Simulation summary

According to r2SCAN ΔSCF on r2SCAN+rVV10 geometries, an N atom (in C12H33HfN4; bonded to H, 2 C and Hf; donating an H bond to O) of reacted Hf(NEtMe)4 (turned into C12H33HfN4 (with H from the slab, on O)) on α-SiO2(0001) (quartz) with 9.7 geminal Si–OH groups per nm² (θ = 0.70 nm⁻²) (remark: its lab check passed, but had no case like this; other products may be lower) has a N 1s core ionization energy (relative to the vacuum level of the surface with no adsorbate, calibrated using one experimental peak) of 405.40 eV.
According to PBEsol ΔSCF on r2SCAN+rVV10 geometries, an N atom (bonded to O, and to 3 Mo of the surface) of intact adsorbed NO on Mo(110) (clean surface) (θ = 0.89 nm⁻²) has a N 1s BE (vs. E_F, one-point calibration to experiment) of 398.34 eV.
According to r2SCAN ΔSCF on r2SCAN+rVV10 geometries, an N atom (bonded to 2 C and Hf; one of 2 alike) of intact adsorbed Hf(NMe2)4 on monoclinic HfO2 (-111) surface after fluorination (18.3 × 10¹⁴ F atoms/cm²) (θ = 0.76 nm⁻²) (remark: its lab check passed, but had no case like this; the surface is metastable, as it has a lower form; a bond of the surface opens) has a N 1s core ionization energy (relative to the vacuum level of the surface with no adsorbate, calibrated using one experimental peak) of 404.75 eV.
At the PBEsol ΔSCF on r2SCAN+rVV10 geometries level, a surface N atom (bonded to 2 Si, and to Hf of the adsorbate; 1.5 Å below the adsorbate-free surface's top heavy atom) beside the adsorbed product of the step N-H* + N-HfCl3* → (N)2HfCl2* + HCl (earlier: HfCl4 binds at N-H and loses Cl as HCl) on (0001) face of beta-Si3N4 bearing 6.0 NH2 and 6.0 NH species per square nanometre (θ = 0.67 nm⁻²) (remark: its lab check passed, but had no case like this; the product may have lower forms) shows a N 1s core ionization energy (relative to the vacuum level of the surface with no adsorbate, calibrated using one experimental peak) of 400.04 eV and an E_B(N 1s) − E_B(substrate N 1s) of -0.51 eV.
According to HSE06 ΔSCF on r2SCAN+rVV10 geometries, an N atom (bonded to 3 Si; accepting an H bond from O) of intact adsorbed trisilylamine on InGaZnO4 (amorphous, 6.9 surface OH per nm²) (θ = 0.86 nm⁻²) (remark: its lab check passed, but had no case like this; one small patch, and a learned potential made the glass; the surface is metastable, as it has a lower form; at best metastable, as a reacted form is lower) has a N 1s core ionization energy (relative to the vacuum level of the surface with no adsorbate, calibrated using one experimental peak) of 402.27 eV.
According to RPBE ΔSCF on r2SCAN+rVV10 geometries, an N atom (bonded to H and 2 C, and to Si of the surface) of intact adsorbed HNMe2 on clean NiSi(010) surface (indexed in Pnma with b as the shortest axis) (θ = 0.89 nm⁻²) (remark: its lab check passed, but had no case like this; the thin slab distorts; the surface is metastable, as it has a lower form) has a N 1s BE (vs. E_F, one-point calibration to experiment) of 401.02 eV.
At the r2SCAN ΔSCF level, an N atom (bonded to 5 Ti at 2.03 to 2.11 Å; in the electrode's outer plane) in a stack of monoclinic HfO2(010) slab contacted on both sides by TiN(001) (remark: atoms' shifts narrowly missed their lab check; one small model of the interface; the stack has a lower, rebuilt form) shows a N 1s BE (vs. E_F, calibrated to one measured line) of 396.63 eV and a N 1s core-level shift (CLS) with respect to the mean line inside the electrode of -0.40 eV.
According to PBEsol ΔSCF on r2SCAN+rVV10 geometries, an N atom (bonded to 2 C and Al, and to Si of the surface; one of 2 alike) of intact adsorbed Al(NMe2)3 on bare Si(100), with buckled dimers (p(2×2)) (coverage 0.85 per nm²) (remark: its lab check passed, but had no case like this) has a N 1s core ionization energy (relative to the vacuum level of the surface with no adsorbate, calibrated using one experimental peak) of 404.70 eV.